Calculated properties

According to r2SCAN+rVV10, GaS3Si (P-31m) has a rms displacement along one axis at 0 K (Ga) of 0.048 Å, a rms displacement along one axis at 0 K (Si) of 0.048 Å and a rms displacement along one axis at 0 K (S) of 0.051 Å.